Calculated properties

Task: estimate the DFT (r2SCAN) result for a sheet of PtS2.
Answer: electron affinity 4.60 eV

Q: What does DFT (r2SCAN) give for Al4N3P in P3m1?
A: The electronic DOS in a window of about ±0.2 eV centered on the Fermi energy is 0.035 states/eV per atom.

Q: What does DFT (PBE) give for orthorhombic ordered GaP$_{0.25}$As$_{0.75}$ in Pmm2?
A: The G$_{H}$ is 42.07 GPa, the E$_{VRH}$ is 104.3 GPa, the polycrystalline Poisson's ratio ν (Hill average) is 0.239, the H$_{V}$ (empirical estimate) is 6.353 GPa and the aggregate compressional wave velocity V$_{P}$ is 5.074 km s⁻¹.

Task: estimate the AM05 result for tetragonal Fe$_{2}$Co$_{3}$Pt$_{3}$ in P$\bar{4}$m2 ((001) biaxial strain, ε = -0.8%).
Answer: atomic volume 12.4 A^3/atom

Task: estimate the r2SCAN+D4 result for orthorhombic ordered CsTlBr$_{1.5}$Cl$_{1.5}$ in Fmm2 ([010] axis strained uniaxially by -0.8%).
Answer: direction-averaged hole mass m$_{h}$ (harmonic mean) 0.504 m_e

Task: estimate the hybrid DFT (HSE06) result for rhombohedral ordered ScGa$_{0.5}$Al$_{0.5}$Se$_{3}$ in R3.
Answer: theoretical E$_{g}$ 1.78 eV

Q: What does DFT (r2SCAN) give for tetragonal LaYPt$_{4}$Ga$_{4}$ in P4mm (at 8 gigapascals)?
A: The theoretical E$_{g}$ is 0.00 eV.

Q: What does GW (G0W0 from PBE) give for tetragonal ordered Cd$_{0.5}$Hg$_{0.5}$S in P$\bar{4}$m2 ((001) biaxial strain, ε = -2.25%)?
A: The theoretical lowest direct bandgap is 0.691 eV.